| Compound | Case | Method | Remark | Result |
|---|---|---|---|---|
| As in place of Si at the CoSi(001) (B20)/Ti(0001) coincidence interface | 1 solute per 1.15 nm², 6:15 surface unit cell match, twist angle 0°, Ti strain 3.4% and -0.5% | RPBE | the same calculation in r2SCAN missed its lab check; an idealized interface, with no sites tried inside the Ti; the partner has distorted; a lower structure may exist; a lower, rearranged form isn't counted; the interface was relaxed in a higher electronic state; the conductor would break within itself first | Rice-Wang change in work of separation per solute atom, solute on the Ti fracture surface (negative if embrittling) -0.55 eV |
| grain-boundary Ni in fcc Cu, S11 (332)[1-10] symmetric tilt boundary | one segregated atom for every 1.20 nm² of boundary | GGA-PBEsol | only its sign in r2SCAN was checked against measurements | Rice-Wang change in cleavage work per impurity atom (negative when embrittling), impurity at its minimum-energy site on either cleaved surface 0.01 eV |
| substitutional Zr on the Co site at the coincidence-site interface of Si-terminated CoSi2(111) and Ta-terminated WC-structured TaN(0001) | interfacial solute density of one atom per 0.86 nm², 7:12 surface cells in coincidence at 10.9°, TaN side strained by -2.2% and -2.2% | r²SCAN | this method missed its lab check; an idealized interface, with no sites tried inside the TaN; the conductor would break within itself first | ΔW_sep per solute atom (Rice-Wang), solute on the TaN fracture surface, negative for embrittlement 0.71 eV; solute effect on work of separation, ΔW_sep per unit area, solute on the TaN cleavage surface 0.13 J/m2 |
| Bi at the Σ7 (321)[-111] STGB of bcc Mo | one segregated atom for every 0.93 nm² of boundary | GGA-PBEsol | only its sign in r2SCAN was checked against measurements | Rice-Wang change in cleavage work per impurity atom (negative when embrittling), impurity at its minimum-energy site on either cleaved surface -2.84 eV |
| As at the coincidence interface of Cu(111) with bcc Ta(110) | one solute atom per 0.78 nm², matched at 14:10 surface cells, rotated by 10.2°, Ta strained by 3.1% and -2.7% | r²SCAN | this method missed its lab check; an idealized interface, with no sites tried inside the Ta; the conductor would break within itself first | Rice-Wang change in work of separation per solute atom, solute on the Ta fracture surface (negative if embrittling) -1.91 eV; ΔW_sep per unit area, solute staying with the Ta slab on separation -0.39 J/m2 |
| interstitial H at the coincidence interface of Si-terminated CoSi2(111) with β-Si3N4(0001) | interfacial solute density of one atom per 0.49 nm², 4:1 surface cells in coincidence at 0°, Si3N4 side strained by -1.2% and -1.2% | r²SCAN | this method missed its lab check; an idealized interface, with no sites tried inside the Si3N4; depends on the coverage, as the cell is narrow; may not be fully relaxed; the fracture surfaces are metastable; holds only for this coverage, as the guest rebuilds the face; includes a transfer of charge that parted faces wouldn't have | ΔW_sep per solute atom (Rice-Wang), solute on the Si3N4 fracture surface, negative for embrittlement -0.58 eV; solute effect on work of separation, ΔW_sep per unit area, solute on the Si3N4 cleavage surface -0.19 J/m2 |
| manganese segregated at the Ru(0001)∥TiN(001) coincidence interface | interfacial solute density of one atom per 1.01 nm², 16:11 surface cells in coincidence at 4.3°, TiN side strained by 3.1% and -0.2% | r²SCAN | this method missed its lab check; an idealized interface, with no sites tried inside the TiN | ΔW_sep per solute atom (Rice-Wang), solute on the TiN fracture surface, negative for embrittlement 2.33 eV; solute effect on work of separation, ΔW_sep per unit area, solute on the TiN cleavage surface 0.37 J/m2 |
| B on the Si site at the coincidence interface between tetragonal MoSi2(110) and N-terminated TaN(0001) in the WC structure | interfacial solute density of one atom per 0.71 nm², 4:9 surface cells in coincidence at 0.1°, TaN side strained by 2.8% and 2.5% | GGA-PBEsol | the same calculation in r2SCAN missed its lab check; an idealized interface, with no sites tried inside the TaN; the fracture surfaces are metastable | ΔW_sep per solute atom (Rice-Wang), solute on the MoSi2 fracture surface, negative for embrittlement -0.32 eV |
| Ti substituting for Ru at the Σ9 (221)[1-10] symmetric tilt grain boundary in CsCl-type RuAl | one segregated atom for every 0.80 nm² of boundary | RPBE | not checked against measurements; the fracture surfaces are metastable | Rice-Wang change in cleavage work per impurity atom (negative when embrittling), impurity at its minimum-energy site on either cleaved surface -0.46 eV |
| W_Al at the Al3Sc(111)//Ti(0001) CSL interface | 1 solute per 0.87 nm², 1:4 surface unit cell match, twist angle 0°, Ti strain -1.6% and -1.6% | r²SCAN | this method missed its lab check; an idealized interface, with no sites tried inside the Ti; the conductor would break within itself first | ΔW_sep per solute atom (Rice-Wang), solute on the Al3Sc fracture surface, negative for embrittlement 0.15 eV; solute effect on work of separation, ΔW_sep per unit area, solute on the Al3Sc cleavage surface 0.03 J/m2 |
| O at the coincidence interface of Cu(111) with two sheets of 2H-MoS2 | one solute atom per 1.04 nm², matched at 19:12 surface cells, rotated by 6.6°, MoS2 strained by -0.2% and -0.2% | RPBE+D4 | the same calculation in r2SCAN missed its lab check; an idealized interface, with no sites tried inside the MoS2; includes a transfer of charge that parted faces wouldn't have | ΔW_sep per solute atom (Rice-Wang), solute on the MoS2 fracture surface, negative for embrittlement -0.22 eV |
| Sn at the coincidence interface between Ru(0001) and bcc Ta(110) | 1 solute per 0.76 nm², 6:5 surface unit cell match, twist angle 19.5°, Ta strain 0.2% and -1.8% | r²SCAN | this method missed its lab check; an idealized interface, with no sites tried inside the Ta; the conductor would break within itself first | Rice-Wang change in work of separation per solute atom, solute on the Ru fracture surface (negative if embrittling) -2.08 eV; ΔW_sep per unit area, solute staying with the Ru slab on separation -0.44 J/m2 |
| Mo at the coincidence interface of Ru(0001) with two sheets of graphene | one solute atom per 0.82 nm², matched at 13:16 surface cells, rotated by 13.9°, graphene strained by -1% and -1% | RPBE+D4 | the same calculation in r2SCAN missed its lab check; an idealized interface, with no sites tried inside the graphene; its dispersion energy is unsure; its electronic state is unsure | change in work of separation per solute atom (Rice-Wang model, solute left on the graphene surface, negative for embrittlement) 6.54 eV |
| Pt-decorated Mo(110)–bcc Ta(110) coincidence interface | 1 solute per 0.63 nm², 9:8 surface unit cell match, twist angle 19.5°, Ta strain 1.1% and 1.1% | GGA-PBEsol | the same calculation in r2SCAN missed its lab check; an idealized interface, with no sites tried inside the Ta; an atom of the conductor has entered the other material | Rice-Wang change in work of separation per solute atom, solute on the Ta fracture surface (negative if embrittling) -1.40 eV |
| ruthenium substituted for silicon at the (101) twin boundary in MnP-structured NiSi | one segregated atom for every 1.01 nm² of boundary | GGA-PBEsol | not checked against measurements; may depend strongly on the coverage; the fracture surfaces are metastable | solute-induced change in the work of separation per solute atom in the Rice-Wang model, solute staying where cleavage leaves it (negative = embrittling) 0.33 eV |
| Ru at the Rh(111)/TaN(0001) coincidence interface with Ta-terminated WC-type TaN | interfacial solute density of one atom per 1.00 nm², 16:13 surface cells in coincidence at 13.9°, TaN side strained by 1.5% and 1.5% | GGA-PBEsol | the same calculation in r2SCAN missed its lab check; an idealized interface, with no sites tried inside the TaN; the conductor would break within itself first | ΔW_sep per solute atom (Rice-Wang), solute on the TaN fracture surface, negative for embrittlement -0.16 eV |
| interstitial B at the Σ3 (112)[1-10] symmetric tilt grain boundary in fluorite CoSi2 | one solute atom per 1.04 nm² | r²SCAN | not checked against measurements; it's nearly two separate defects in one place; the fracture surfaces are metastable; the host has moments that may be an artifact | Rice-Wang change in cleavage work per impurity atom (negative when embrittling), impurity at its minimum-energy site on either cleaved surface -1.10 eV; W_sep(segregated) − W_sep(clean), solute at the lowest-energy site on either fracture surface -0.17 J/m2; free-surface segregation energy from its most stable form, which pushes one Co off its site into an interstice, in bulk CoSi2 (negative if bound) (solute at its most stable site on either fracture surface) -1.31 eV |
| interfacial Si in a coherent heterostructure of Cu(111) and two h-BN layers | interfacial solute density of one atom per 0.66 nm², 1:1 surface cells in coincidence at 0°, BN side strained by 0.7% and 0.7% | r2SCAN+rVV10 | the same calculation in r2SCAN missed its lab check; an idealized interface, with no sites tried inside the BN; includes a transfer of charge that parted faces wouldn't have | ΔW_sep per solute atom (Rice-Wang), solute on the BN fracture surface, negative for embrittlement 4.86 eV; solute effect on work of separation, ΔW_sep per unit area, solute on the BN cleavage surface 1.18 J/m2 |
| Co substituting for Ni at the coincidence interface of NiAl(110) with Ta-terminated WC-type TaN(0001) | interfacial solute density of one atom per 1.51 nm², 13:20 surface cells in coincidence at 16.1°, TaN side strained by 1.5% and -0.6% | RPBE | the same calculation in r2SCAN missed its lab check; an idealized interface, with no sites tried inside the TaN; the conductor would break within itself first | ΔW_sep per solute atom (Rice-Wang), solute on the TaN fracture surface, negative for embrittlement 0.76 eV |
| scandium at the coincidence-lattice interface of copper (111) with the (0001) face of β-phase Si3N4 | interfacial solute density of one atom per 0.50 nm², 9:1 surface cells in coincidence at 0°, Si3N4 side strained by -0.3% and -0.3% | RPBE | the same calculation in r2SCAN missed its lab check; an idealized interface, with no sites tried inside the Si3N4; the conductor would break within itself first; the fracture surfaces are metastable | Rice-Wang change in work of separation per solute atom, solute on the Cu fracture surface (negative if embrittling) 1.14 eV |
| Ga at the Mo(001)/TiN(001) coincidence interface | interfacial solute density of one atom per 0.79 nm², 8:9 surface cells in coincidence at 45°, TiN side strained by -0.7% and -0.7% | r²SCAN | this method missed its lab check; an idealized interface, with no sites tried inside the TiN | ΔW_sep per solute atom (Rice-Wang), solute on the TiN fracture surface, negative for embrittlement 2.55 eV; solute effect on work of separation, ΔW_sep per unit area, solute on the TiN cleavage surface 0.51 J/m2 |
| RuAl(110)/SiO2(0001) coincidence interface (α-quartz, O-terminated), P on Al site | interfacial solute density of one atom per 1.26 nm², 10:6 surface cells in coincidence at 0°, SiO2 side strained by 1.1% and -1% | RPBE | the same calculation in r2SCAN missed its lab check; an idealized interface, with no sites tried inside the SiO2; the partner has distorted; the host has moments that may be an artifact; the interface was relaxed in a higher electronic state; the conductor would break within itself first; the fracture surfaces are metastable; the bare oxygen-rich face may have a lower form | ΔW_sep per solute atom (Rice-Wang), solute on the RuAl fracture surface, negative for embrittlement -0.20 eV |
| Ti at the Σ5 (210)[001] symmetric tilt grain boundary in bcc W | one solute atom per 0.90 nm² | RPBE | only its sign in r2SCAN was checked against measurements | solute-induced change in the work of separation per solute atom in the Rice-Wang model, solute staying where cleavage leaves it (negative = embrittling) -0.14 eV |
| interstitial fluorine at the coincidence boundary between Al3Sc(111) and the N-terminated (0001) surface of WC-type TaN | interfacial solute density of one atom per 0.87 nm², 1:4 surface cells in coincidence at 0°, TaN side strained by -1.6% and -1.6% | RPBE | the same calculation in r2SCAN missed its lab check; an idealized interface, with no sites tried inside the TaN; the fracture surfaces are metastable; the conductor would break within itself first | ΔW_sep per solute atom (Rice-Wang), solute on the TaN fracture surface, negative for embrittlement -2.63 eV |
| Sn at the coincidence boundary between Mo (110) and 3C-SiC (111) terminated by Si | interfacial solute density of one atom per 0.84 nm², 6:5 surface cells in coincidence at 19.5°, SiC side strained by 2.3% and 0.2% | GGA-PBEsol | the same calculation in r2SCAN missed its lab check; an idealized interface, with no sites tried inside the SiC; includes a transfer of charge that parted faces wouldn't have | ΔW_sep per solute atom (Rice-Wang), solute on the SiC fracture surface, negative for embrittlement -2.15 eV |
| Ta_Al at the NiAl(110)//Ru(0001) CSL interface | 1 solute per 0.93 nm², 8:15 surface unit cell match, twist angle 30°, Ru strain -0.2% and -2.2% | RPBE | the same calculation in r2SCAN missed its lab check; an idealized interface, with no sites tried inside the Ru; the conductor would break within itself first | ΔW_sep per solute atom (Rice-Wang), solute on the NiAl fracture surface, negative for embrittlement 0.24 eV |
| P substituting for Si at the coincidence interface of C54 TiSi2(001) with two sheets of graphene | one solute atom per 0.59 nm², matched at 1:4 surface cells, rotated by 0.1°, graphene strained by -2.8% and -3.4%, with a the shortest axis and c the longest | rev-vdW-DF2 | the same calculation in r2SCAN missed its lab check; an idealized interface, with no sites tried inside the graphene; the fracture surfaces are metastable | ΔW_sep per solute atom (Rice-Wang), solute on the TiSi2 fracture surface, negative for embrittlement 0.11 eV |
| Ag solute atom at the Σ3 (112) symmetric tilt grain boundary about [1-10] in fcc Ir | one segregated atom for every 0.72 nm² of boundary | r²SCAN | only its sign was checked against measurements | solute-induced change in the work of separation per solute atom in the Rice-Wang model, solute staying where cleavage leaves it (negative = embrittling) -0.52 eV; Δ(2γ_int), solute left at its as-cleaved site -0.12 J/m2 |
| Mg at the coherent interface of Rh(111) with Ru(0001) | one solute atom per 0.75 nm², matched at 1:1 surface cells, rotated by 0°, Ru strained by -0.6% and -0.6% | RPBE | the same calculation in r2SCAN missed its lab check; an idealized interface, with no sites tried inside the Ru; the conductor would break within itself first | Rice-Wang change in work of separation per solute atom, solute on the Ru fracture surface (negative if embrittling) 0.21 eV |
| Cu substituting for Ni at the Σ5 (210)[001] symmetric tilt grain boundary in fluorite NiSi2 | one segregated atom for every 1.30 nm² of boundary | GGA-PBEsol | not checked against measurements; the fracture surfaces are metastable; the cut leaves faces that lie above the crystal's plain ones | Rice-Wang change in cleavage work per impurity atom (negative when embrittling), impurity at its minimum-energy site on either cleaved surface -0.59 eV |
| H at the Ir(111)/TaN(0001) coincidence interface with N-terminated WC-type TaN | interfacial solute density of one atom per 1.02 nm², 16:13 surface cells in coincidence at 13.9°, TaN side strained by 2.7% and 2.7% | RPBE | the same calculation in r2SCAN missed its lab check; an idealized interface, with no sites tried inside the TaN; the fracture surfaces are metastable | ΔW_sep per solute atom (Rice-Wang), solute on the TaN fracture surface, negative for embrittlement -0.53 eV |
| Cl solute at the CSL-matched Cu(111)‖W(110) interface | 1 solute per 1.11 nm², 10:8 surface unit cell match, twist angle 5.3°, W strain -0.3% and -2.3% | GGA-PBEsol | the same calculation in r2SCAN missed its lab check; an idealized interface, with no sites tried inside the W; the conductor would break within itself first | Rice-Wang change in work of separation per solute atom, solute on the W fracture surface (negative if embrittling) -4.09 eV |